Simulation summary

β-phase Si$_3$N$_4$(0001) at coverages of 6.0 NH$_2$ nm⁻² and 6.0 NH nm⁻², reaction N-Zr(NEtMe)3* + N2H4 → N-Zr(NEtMe)2(NHNH2)* + HNEtMe (co-reactant's ligand exchange; following N-H* + Zr(NEtMe)4 → N-Zr(NEtMe)3* + HNEtMe; the grafted Zr is bonded to one NH and one NH2 of the surface), calculated in a cell of 1.50 square nanometers / HSE06-D3(BJ)//r2SCAN+rVV10 (remark: r2SCAN+rVV10 missed its lab check on barriers) / E$_a$ (from the adsorbed state): 1.29 eV / TS energy relative to isolated reactants: 0.49 eV / reverse barrier from the adsorbed products: 0.26 eV
α-cristobalite SiO2(101) with 4.9 single silanols per nm², reaction O-SiHMe(OEt)* + H2O → O-SiHMe(OH)* + EtOH (co-reactant's ligand exchange; following O-H* + SiHMe(OEt)2 → O-SiHMe(OEt)* + EtOH; the grafted Si is bonded to one O of the surface), 1.63 nm² cell / r2SCAN+rVV10 (remark: this method missed its lab check on barriers; a higher saddle may lie on the way) / E$_a$ (from the adsorbed state): 1.17 eV / TS energy relative to isolated reactants: 0.38 eV / reverse barrier from the adsorbed products: 1.18 eV